First-principles data

With LAK on r2SCAN geometries, we obtain for a Ga atom (bonded to 5 O at 1.89 to 2.10 Å) in a-InGaZnO$_{4}$ model prepared by cooling at 3 K/ps (sample 1, generated by quenching, no defect introduced) (remark: such values missed their lab check; a learned potential made the glass) a C_Q(⁷¹Ga) of -11.4 MHz.